Crystal  Space group  System  Functional  Remark  Result
monoclinic HfO2  No. 14  Ba(Hf) defect, spin magnetic moments of 1 and 0 μB in charge states -1 and -2, respectively  HISS  one charge is never the lowest (negative U); such values missed their lab check  relaxation energy (charge -1, from the geometry of charge -2) 1.39 eV; Huang Rhys factor (charge -1, from the geometry of charge -2) 53; effective phonon energy (charge -1, along the -1/-2 configuration coordinate) 22 meV; relaxation energy (charge -2, from the geometry of charge -1) 1.78 eV; Huang Rhys factor (charge -2, from the geometry of charge -1) 69; effective phonon energy (charge -2, along the -1/-2 configuration coordinate) 23 meV
bare α-Al2O3(0001)  -  Si atom (in Cl2HSi; bonded to H and 2 Cl, and to O of the surface) of reacted SiHCl3 (split into Cl2HSi (on Al and O) and Cl (on Al)), coverage 0.73 per nm²  r²SCAN ΔSCF on r²SCAN+rVV10 geometries  its lab check passed, but had no case like this; other products may be lower  core-level Si 2p3/2 binding energy (from the vacuum level of the adsorbate-free surface, calibrated to one measured line) 108.48 eV